First-principles data

LAK on r2SCAN geometries predicts that antimony-doped SnO2 (space group P42/mnm) with 4.17% of the tin substituted (1.1×10²¹ dopant atoms/cm³) (without spin-orbit coupling, periodic arrangement of neutral dopant atoms, undoped bulk r2SCAN cell dimensions) (remark: not checked against measurements) has a Fermi velocity relative to that of the undoped band, corrected for supercell zone folding of 1.01, a spectral weight of the unfolded band at the Fermi surface of 93 %, an antimony admixture in the band at the Fermi energy of 7.8 % and a host band weight on the substitution site before doping (at the Fermi surface) of 2.3 %.

RPBE gives Cl substituting for Si at the (011) twin boundary in MnP-type NiSi (one solute atom per 0.66 nm²) (remark: not checked against measurements) a Rice-Wang ΔW_sep per solute, most favorable free-surface site on either side of the fracture (< 0 embrittling) of -3.84 eV.